Calculated properties

1. rutile titanium dioxide, In_Ti center, chemical potentials referenced to the elemental phases: HSE06 (remark: a lower state may be missing; a hybrid suits this metal reservoir poorly; not checked against measurements) formation energy (EF = Eg/2) 5.74 eV, most stable charge state with the Fermi level at midgap -1 e, defect formation energy at the valence band maximum (q = +1) 7.13 eV, defect formation energy at the valence band maximum (q = 0) 7.19 eV, defect formation energy at the valence band maximum (q = -1) 7.44 eV
2. isolated neutral Li–Cl atom pair, pair energy minus the sum of the isolated-atom energies, lowest state found: scalar-relativistic Hartree-Fock (remark: not checked against measurements) two-body interaction energy at 1.2 Å separation 8.007 eV, two-body interaction energy at 1.3 Å separation 3.935 eV, two-body interaction energy at 1.4 Å separation 1.113 eV, two-body interaction energy at 1.5 Å separation -0.789 eV
3. aluminum on gallium's site with extra fluorine near the interface of amorphous SiO2 on amorphous InGaZnO4, model 2, in the amorphous InGaZnO4, 4.1 Å away from interface 1: HISS (remark: one site in one model; a metastable level in HSE06; includes a wider rearrangement of the stack; the same calculation in HSE06 missed its lab check) E(+1/0) − EV, with EV of amorphous InGaZnO4 2.47 eV
4. cubic diamond (carbon), Ga_C center, net charge -1 e: PBEsol (partly with r²SCAN force constants) + T-matrix (remark: not checked against measurements) ν_res for phonon scattering 8.2 THz